Calculated properties

Compound; System; Theory; Remark; Mean static electronic polarizability [Å³]
gaseous SiHClBr; name: bromochlorosilyl radical; ωB97M-V without VV10//ωB97X-D3(BJ); not checked against measurements; 9.72
gaseous ScHEt2; name: diethylhydridoscandium; ωB97M-V without VV10//ωB97X-D3(BJ); not checked against measurements; 13.8
gaseous MoOF3; name: trifluorooxomolybdenum; ωB97M-V without VV10//ωB97X-D3(BJ); not checked against measurements; 5.90
gaseous WCl5(NEtMe); name: pentachloro(ethylmethylamido)tungsten; ωB97M-V without VV10//ωB97X-D3(BJ); not checked against measurements; 26.3
gaseous Te(SMe)2; name: bis(methanethiolato)tellurium; ωB97M-V without VV10//ωB97X-D3(BJ); not checked against measurements; 16.7
gaseous Zn(acac); name: (acetylacetonato)zinc; ωB97M-V without VV10//ωB97X-D3(BJ); not checked against measurements; 15.7
gaseous Cr(PF3)2; name: bis(trifluorophosphine)chromium; ωB97M-V without VV10//ωB97X-D3(BJ); not checked against measurements; 15.2
gaseous ScH; name: scandium monohydride; ωB97M-V without VV10//ωB97X-D3(BJ); "not checked against measurements; a ground state's spin is unsure; spin-contaminated"; 15.0
gaseous In(SiCl3)Cl2; name: dichloro(trichlorosilyl)indium; ωB97M-V without VV10//ωB97X-D3(BJ); not checked against measurements; 19.7
gaseous IrOCl2; name: dichlorooxoiridium; ωB97M-V without VV10//ωB97X-D3(BJ); not checked against measurements; 10.4
gaseous Nb(NMe2)3; name: tris(dimethylamido)niobium; ωB97M-V without VV10//ωB97X-D3(BJ); not checked against measurements; 24.1
gaseous GaF2I; name: difluoroiodogallium; ωB97M-V without VV10//ωB97X-D3(BJ); not checked against measurements; 8.74
gaseous SnH2Me; name: dihydrido(methyl)tin; ωB97M-V without VV10//ωB97X-D3(BJ); not checked against measurements; 8.95
gaseous RhOF; name: fluorooxorhodium; ωB97M-V without VV10//ωB97X-D3(BJ); not checked against measurements; 5.01
gaseous NiBr; name: nickel monobromide; ωB97M-V without VV10//ωB97X-D3(BJ); not checked against measurements; 7.50
gaseous AlH(SMe); name: hydrido(methanethiolato)aluminium; ωB97M-V without VV10//ωB97X-D3(BJ); not checked against measurements; 11.2